Calculated properties

When Sn₄S₄Te₃Se (Pm, monoclinic) is calculated with rev-vdW-DF2, the power reflection coefficient at 589 nm is 37.01 %, the n(589 nm) is 3.253, the imaginary part of the refractive index at 589 nm is 1.603, the n(193 nm) is 1.246 and the imaginary part of the refractive index at 193 nm is 2.203. We ran DFT-HSE06 on Al₅Ga₃Ge₄O₂₀ (P1, triclinic) and found that its power reflection coefficient at 589 nm is 6.405 %, its n(589 nm) is 1.678, its imaginary part of the refractive index at 589 nm is 0.000, its n(193 nm) is 1.957 and its imaginary part of the refractive index at 193 nm is 0.116. When Ni₃Ag₅Au₄In₄ intermetallic (P-43m, cubic) is calculated with v2-sregTM, the power reflection coefficient at 589 nm is 58.63 %, the n(589 nm) is 2.282 and the imaginary part of the refractive index at 589 nm is 3.360. When InGaB₂As₃Sb (P1, triclinic) is calculated with OFR2, the power reflection coefficient at 589 nm is 40.71 %, the n(589 nm) is 4.337, the imaginary part of the refractive index at 589 nm is 0.881, the n(193 nm) is 1.161 and the imaginary part of the refractive index at 193 nm is 2.640. We ran DFT-PBEsol on Mg3Y3PtCu2 (P-62m) and found that its power reflection coefficient at 589 nm is 67.02 %, its n(589 nm) is 1.640, its imaginary part of the refractive index at 589 nm is 3.594, its n(193 nm) is 0.922 and its imaginary part of the refractive index at 193 nm is 1.843. When wurtz-stannite Li₂CdGeO₄ is calculated with LAK, the power reflection coefficient at 589 nm is 8.513 %, the n(589 nm) is 1.824, the imaginary part of the refractive index at 589 nm is 0.000, the n(193 nm) is 1.816 and the imaginary part of the refractive index at 193 nm is 0.686. We ran SOGGA on lithium copper silver chloride (LiCuAg₂Cl₄) (I-42m, tetragonal) and found that its power reflection coefficient at 589 nm is 12.52 %, its n(589 nm) is 2.084, its imaginary part of the refractive index at 589 nm is 0.137, its n(193 nm) is 2.274 and its imaginary part of the refractive index at 193 nm is 0.715. When YCuMoWO8 (P1) is calculated with DFT-r2SCAN (remark: doubtful: two programs disagree under PBEsol), the power reflection coefficient at 589 nm is 19.82 % and the imaginary part of the refractive index at 589 nm is 0.948. We ran DFT-r2SCAN on V₂MnNi₃Ga₂ intermetallic (Pn-3m, cubic) and found that its power reflection coefficient at 589 nm is 55.86 %, its n(589 nm) is 4.672, its imaginary part of the refractive index at 589 nm is 3.188, its n(193 nm) is 1.471 and its imaginary part of the refractive index at 193 nm is 1.827. In experiments on HgTe (F-43m), the refractive index is 3.7. We ran r2SCAN-L on cubic mercury telluride (F-43m, cubic) and found that its power reflection coefficient at 589 nm is 38.03 %, its n(589 nm) is 3.014, its imaginary part of the refractive index at 589 nm is 1.829, its n(193 nm) is 1.301 and its imaginary part of the refractive index at 193 nm is 2.080. When LaPt₄Al₃ intermetallic (C2/m, monoclinic) is calculated with mBEEF, the power reflection coefficient at 589 nm is 65.20 %, the n(589 nm) is 2.107, the imaginary part of the refractive index at 589 nm is 3.816, the n(193 nm) is 1.719 and the imaginary part of the refractive index at 193 nm is 1.598. We ran HSE06+BSE on Zn₃As₂O₈ (P-1, triclinic) and found that its power reflection coefficient at 589 nm is 9.663 % and its n(589 nm) is 1.902. When W₄Ta₃Mo₉ intermetallic (Pm-3m, cubic) is calculated with DFT-PBEsol, the power reflection coefficient at 589 nm is 53.22 %, the imaginary part of the refractive index at 589 nm is 3.118, the n(193 nm) is 0.894 and the imaginary part of the refractive index at 193 nm is 2.948. We ran HLE16 on S substituting for C in 2H-SiC (P63mc) (1 in 18) and found that its power reflection coefficient at 589 nm is 10.47 %, its n(589 nm) is 1.935, its imaginary part of the refractive index at 589 nm is 0.177 and its imaginary part of the refractive index at 193 nm is 1.782. We ran r2SCAN+rVV10 on titanium oxide (Ti₃O₄) (Fmmm, orthorhombic) and found that its power reflection coefficient at 589 nm is 80.86 %, its n(589 nm) is 0.612, its imaginary part of the refractive index at 589 nm is 3.191, its n(193 nm) is 2.175 and its imaginary part of the refractive index at 193 nm is 0.522. When C_N (next to 3 Nb and 3 Ta) in tantalum niobium vanadium nitride (TaNbVN₃) (P3m1, trigonal) (dopant: C, 8.33%) is calculated with DFT-PBEsol, the power reflection coefficient at 589 nm is 48.29 %, the n(589 nm) is 4.487, the imaginary part of the refractive index at 589 nm is 2.145, the n(193 nm) is 2.438 and the imaginary part of the refractive index at 193 nm is 2.483. When Cs₂AgCuBrCl₅ (Fmm2, orthorhombic) is calculated with DFT-PBEsol, the power reflection coefficient at 589 nm is 12.25 %, the n(589 nm) is 1.257, the imaginary part of the refractive index at 589 nm is 0.797, the n(193 nm) is 2.183 and the imaginary part of the refractive index at 193 nm is 0.447. When InGa₃B₄As₆Sb₂ (P1, triclinic) is calculated with DFT-PBEsol, the power reflection coefficient at 589 nm is 42.19 %, the n(589 nm) is 4.556, the imaginary part of the refractive index at 589 nm is 0.810, the n(193 nm) is 1.167 and the imaginary part of the refractive index at 193 nm is 2.712. When ScTiPt intermetallic (P-62m, hexagonal) is calculated with DFT-PBEsol, the power reflection coefficient at 589 nm is 47.05 %, the n(589 nm) is 3.174, the imaginary part of the refractive index at 589 nm is 2.560, the n(193 nm) is 1.394 and the imaginary part of the refractive index at 193 nm is 1.998. When TiGe₂ (titanium digermanide) (Pnma, orthorhombic) is calculated with DFT-r2SCAN, the power reflection coefficient at 589 nm is 54.39 %, the n(589 nm) is 4.074, the imaginary part of the refractive index at 589 nm is 3.160, the n(193 nm) is 1.293 and the imaginary part of the refractive index at 193 nm is 2.948. When Zr_Hf in scandium hafnium boride (ScHf₂B₆) (P-31m, trigonal) (site fraction 1/12) is calculated with DFT-r2SCAN, the power reflection coefficient at 589 nm is 41.46 %, the n(589 nm) is 3.726, the imaginary part of the refractive index at 589 nm is 1.768, the n(193 nm) is 2.023 and the imaginary part of the refractive index at 193 nm is 1.829. When GaIn₃N₃As (Pm, monoclinic) is calculated with r2SCAN+rVV10, the power reflection coefficient at 589 nm is 25.05 %, the n(589 nm) is 2.948, the imaginary part of the refractive index at 589 nm is 0.385, the n(193 nm) is 2.068 and the imaginary part of the refractive index at 193 nm is 1.722. We ran DFT-r2SCAN on barium strontium iridium sulfide (Ba₂Sr₂IrS₆) (R32, rhombohedral) and found that its power reflection coefficient at 589 nm is 20.72 %, its n(589 nm) is 2.666, its imaginary part of the refractive index at 589 nm is 0.113, its n(193 nm) is 2.138 and its imaginary part of the refractive index at 193 nm is 1.439. We ran DFT-r2SCAN on FeAl₂Cd₄ intermetallic (C2/m, monoclinic) and found that its power reflection coefficient at 589 nm is 66.28 %, its n(589 nm) is 3.422, its imaginary part of the refractive index at 589 nm is 4.588, its n(193 nm) is 0.409 and its imaginary part of the refractive index at 193 nm is 1.929. We ran TM on vanadium indium oxide (VInO₃) (R3c, rhombohedral) and found that its power reflection coefficient at 589 nm is 17.80 %, its n(589 nm) is 2.451, its imaginary part of the refractive index at 589 nm is 0.129, its n(193 nm) is 2.115 and its imaginary part of the refractive index at 193 nm is 1.391. We ran LAK on Ru₅Pt₃Al₈ intermetallic (Pm-3m, cubic) (remark: doubtful) and found that its power reflection coefficient at 589 nm is 42.96 %, its n(589 nm) is 2.791 and its imaginary part of the refractive index at 589 nm is 2.281. When Cl substituting for O (next to 3 Ca and 3 Cd) in Ca2CdO3 (P-3m1) (1 in 12) is calculated with mTASK (remark: doubtful: the moment doesn't fit the electron count, so bands are partly filled on this k-mesh), the power reflection coefficient at 589 nm is 6.500 %, the n(589 nm) is 1.665, the imaginary part of the refractive index at 589 nm is 0.142, the n(193 nm) is 2.032 and the imaginary part of the refractive index at 193 nm is 0.353. We ran DFT (LDA) on In3Ga3PAs5 (R3) and found that its power reflection coefficient at 589 nm is 39.50 %, its n(589 nm) is 4.264, its imaginary part of the refractive index at 589 nm is 0.695, its n(193 nm) is 1.043 and its imaginary part of the refractive index at 193 nm is 2.481. We ran DFT-PBEsol on strontium magnesium copper fluoride (SrMgCuF₈) (Cm, monoclinic) (remark: doubtful) and found that its power reflection coefficient at 589 nm is 17.18 % and its imaginary part of the refractive index at 589 nm is 0.954. We ran DFT-r2SCAN on niobium aluminum gallium carbide (Nb₆AlGaC₂) (Amm2, orthorhombic) and found that its power reflection coefficient at 589 nm is 52.89 %, its n(589 nm) is 3.522, its n(193 nm) is 1.985 and its imaginary part of the refractive index at 193 nm is 2.199. When zinc mercury vanadium oxide (ZnHgV₂O₇) (C2, monoclinic) is calculated with DFT-PBEsol (remark: doubtful: two programs disagree under PBEsol), the power reflection coefficient at 589 nm is 22.93 % and the imaginary part of the refractive index at 193 nm is 1.537. We ran mBEEF on In_Cu (site 1 of 2) in kesterite copper zinc germanium sulfide (I-4, tetragonal) (site fraction 1/8) and found that its power reflection coefficient at 589 nm is 23.55 %, its n(589 nm) is 2.714, its imaginary part of the refractive index at 589 nm is 0.637, its n(193 nm) is 2.613 and its imaginary part of the refractive index at 193 nm is 1.526.